{"formula": "zirconium vanadium cobalt silicide Zr2VCo3Si3", "sg": "No. 38", "xc": "PBE", "enthalpy of formation [eV per atom]": -0.72}
{"formula": "ordered GeS0.4Se0.6", "sg": "No. 12", "xc": "PBE", "enthalpy of formation [eV per atom]": -0.22}
{"formula": "titanium tin niobium sulfide TiSnNbS6", "sg": "No. 8", "xc": "MACE-MPA-0 (machine-learned potential)", "remark": "doubtful: it includes the strain energy of another functional's geometry", "enthalpy of formation [eV per atom]": -0.82}
{"formula": "Ge2BiGaTe5", "sg": "No. 156", "case": "ordered P3m1 structure with 10% unlike-atom pairs", "xc": "optB86b-vdW", "remark": "doubtful: it includes the strain energy of another functional's geometry", "enthalpy of formation [eV per atom]": -0.13}
{"formula": "indium scandium oxide In3ScO6", "sg": "No. 146", "xc": "SevenNet-l3i5+D3(BJ) (machine-learned potential)", "enthalpy of formation [eV per atom]": -2.12}
{"formula": "Li-Hg-Sn compound LiHgSn", "sg": "No. 194", "xc": "r2SCAN", "remark": "doubtful: it includes the strain energy of another functional's geometry", "enthalpy of formation [eV per atom]": -0.15}
{"formula": "HfZrVO6", "sg": "P3m1", "xc": "PW91", "enthalpy of formation [eV per atom]": -3.02}
{"formula": "iridium nickel silicide IrNiSi2", "sg": "No. 31", "xc": "r2SCAN+rVV10", "remark": "doubtful: it includes the strain energy of another functional's geometry", "enthalpy of formation [eV per atom]": -0.65}
{"formula": "ordered In0.5Ga0.5Sb", "sg": "No. 46", "xc": "PET-MAD-S 1.6 (machine-learned potential)", "enthalpy of formation [eV per atom]": -0.22}
{"formula": "BiPb2NbO6", "sg": "Pmm2", "xc": "MS2", "enthalpy of formation [eV per atom]": -1.68}
{"formula": "ordered Ta0.5Nb0.5Se4", "sg": "No. 89", "xc": "PBEsol", "enthalpy of formation [eV per atom]": -0.57}
{"formula": "Mn-Co-Ni compound Mn3Co2Ni7", "sg": "No. 10", "xc": "AM05", "remark": "doubtful: it includes the strain energy of another functional's geometry", "enthalpy of formation [eV per atom]": -0.03}
{"formula": "lead iron mercury oxide Pb2FeHgO4", "sg": "No. 123", "xc": "PBEsol", "enthalpy of formation [eV per atom]": -0.94}
{"formula": "Bi2SiWO8", "sg": "No. 6", "xc": "rev-vdW-DF2", "enthalpy of formation [eV per atom]": -1.97}
{"formula": "Hf-Ta-Ga compound HfTaGa4", "sg": "No. 47", "xc": "PET-OMat-S (machine-learned potential)", "enthalpy of formation [eV per atom]": -0.13}
{"formula": "Ti2HfCN2", "sg": "No. 107", "xc": "MACE-MPA-0 (machine-learned potential)", "enthalpy of formation [eV per atom]": -1.56}
{"formula": "Ag6O2ClI", "sg": "No. 123", "xc": "PBE", "enthalpy of formation [eV per atom]": -0.12}
{"formula": "Na3Cl2I", "sg": "No. 164", "xc": "MS2", "remark": "doubtful: it includes the strain energy of another functional's geometry", "enthalpy of formation [eV per atom]": -1.76}
{"formula": "platinum vanadium niobium oxide PtV2Nb2O9", "sg": "No. 36", "xc": "PBE+U", "enthalpy of formation [eV per atom]": -2.30}
{"formula": "Au-Ag-In compound Au3Ag3In2", "sg": "No. 187", "xc": "PBEsol", "enthalpy of formation [eV per atom]": -0.13}
{"formula": "vanadium ruthenium silicide VRuSi", "sg": "No. 216", "xc": "PBEsol", "remark": "doubtful: it includes the strain energy of another functional's geometry", "enthalpy of formation [eV per atom]": -0.25}
{"formula": "tetragonal BaO2", "xc": "SevenNet-0+D3(BJ) (machine-learned potential)", "enthalpy of formation [eV per atom]": -2.02, "lab value": "formation enthalpy = -152.4 kcal/mol (291 K)"}
{"formula": "Mn-Fe-Pd-Ni compound MnFePd3Ni3", "sg": "No. 115", "xc": "SevenNet-l3i5 (machine-learned potential)", "enthalpy of formation [eV per atom]": -0.05}
{"formula": "SnC", "sg": "R3m", "xc": "PET-MAD-S 1.6 (machine-learned potential)", "enthalpy of formation [eV per atom]": 0.73}